Relaxed structures from a DFT study of the aqueous cleavage of the W-O bond of WO2(OH)-OWO2OH (a cluster model of WO3) by H3PO4; no further explicit waters

They can include metastable forms and fragments. Learned potentials proposed many of the starting structures.

The reactants' complex (5 H, 11 O, 1 P and 2 W atoms, singlet), relaxed in B3LYP-D4 in a continuum of water:
19
pbc="F F F"
O -0.673 -0.365 -1.957
W 0.36 -1.765 -1.95
O 1.871 -1.311 -2.631
O -0.469 -3.094 -2.973
O 0.647 -2.313 -0.168
W 0.521 -1.641 1.607
O 1.684 -0.364 1.824
O 0.858 -2.9 2.74
O -1.156 -0.96 1.961
O -0.741 3.841 0.552
P -0.494 2.287 0.47
O -0.528 2.104 -1.082
O 0.981 2.104 0.982
O -1.484 1.46 1.213
H 0.024 -3.664 -3.59
H -1.323 0.014 1.678
H -0.729 4.215 1.451
H -0.587 1.159 -1.417
H 1.242 1.192 1.29

The products' complex (5 H, 11 O, 1 P and 2 W atoms, singlet), relaxed in B3LYP-D4 in a continuum of water:
19
pbc="F F F"
O -1.726 1.222 -1.023
W -0.64 2.33 -0.229
O -1.371 3.891 -0.182
O -0.381 1.766 1.516
O 0.972 2.375 -1.233
W 1.972 -1.123 -0.367
O 3.11 -2.387 -0.655
O 2.526 -0.197 0.974
O 1.94 -0.038 -1.879
O -2.154 -1.253 -0.144
P -1.059 -1.669 0.894
O 0.26 -1.879 0.057
O -1.496 -3.087 1.4
O -0.869 -0.75 2.041
H -0.535 0.797 1.769
H 1.656 0.91 -1.748
H -2.032 -0.339 -0.534
H 1.467 3.202 -1.377
H -1.639 -3.771 0.72

An intermediate (5 H, 11 O, 1 P and 2 W atoms, singlet), relaxed in B3LYP-D4 in a continuum of water:
19
pbc="F F F"
O -4.044 -1.157 -0.547
W -2.518 -0.39 -0.776
O -2.39 0.913 0.377
O -2.392 0.352 -2.492
O -1.172 -1.647 -0.467
W 0.6 -1.766 0.298
O 1.338 -2.921 -0.741
O 0.191 -2.573 1.768
O 2.458 -1.19 1.225
O 1.61 2.486 -0.787
P 1.165 1.543 0.401
O 2.285 1.434 1.373
O -0.14 2.15 1.021
O 0.793 0.165 -0.214
H -2.954 0.046 -3.227
H 2.699 -1.678 2.031
H 0.913 2.735 -1.421
H 2.559 -0.205 1.412
H -1.003 1.704 0.766

An intermediate (5 H, 11 O, 1 P and 2 W atoms, singlet), relaxed in B3LYP-D4 in a continuum of water:
19
pbc="F F F"
O 1.025 0.065 3.119
W 1.533 -0.911 1.789
O 2.729 -0.016 0.873
O 2.297 -2.525 2.377
O 0.085 -1.199 0.691
W -1.53 -0.602 -0.3
O -2.261 -0.082 1.349
O -2.18 -2.153 -0.575
O -2.794 0.353 -1.339
O -0.174 -0.366 -1.817
P 0.409 1.063 -1.557
O 0.255 1.958 -2.834
O 1.955 1.058 -1.415
O -0.366 1.492 -0.334
H 2.104 -2.89 3.259
H -2.809 1.325 -1.385
H -1.931 0.702 1.824
H -0.655 2.065 -3.167
H 2.309 0.665 -0.557

An intermediate (5 H, 11 O, 1 P and 2 W atoms, singlet), relaxed in B3LYP-D4 in a continuum of water:
19
pbc="F F F"
O 2.264 -0.998 -3.039
W 0.778 -0.188 -2.717
O 1.146 1.461 -2.278
O -0.302 -0.153 -4.25
O -0.07 -1.024 -1.292
W -0.493 -1.361 0.553
O -0.886 -1.262 2.696
O 0.562 -2.691 0.879
O -2.072 -2.038 0.374
O 1.021 0.15 1.151
P 0.1 1.374 1.076
O 0.59 2.475 0.092
O 0.038 2.213 2.401
O -1.238 0.725 0.701
H -0.185 -0.794 -4.974
H -1.633 -0.71 2.99
H -0.134 -1.061 3.282
H 0.809 2.144 -0.831
H -0.296 1.738 3.184

An intermediate (5 H, 11 O, 1 P and 2 W atoms, singlet), relaxed in B3LYP-D4 in a continuum of water:
19
pbc="F F F"
O 1.143 1.429 -2.314
W 0.604 -0.172 -2.749
O -0.815 -0.013 -3.714
O 1.974 -1.006 -3.719
O 0.181 -1.115 -1.204
W -0.458 -1.293 0.601
O -1.081 -0.911 2.67
O 0.492 -2.644 1.1
O -2.051 -1.918 0.347
O 0.893 0.252 1.28
P 0.014 1.487 0.989
O 0.695 2.522 0.048
O -0.211 2.388 2.255
O -1.249 0.841 0.433
H 1.788 -1.557 -4.501
H -0.373 -0.936 3.339
H -1.805 -1.474 2.998
H 0.895 2.174 -0.872
H -0.636 1.946 3.013
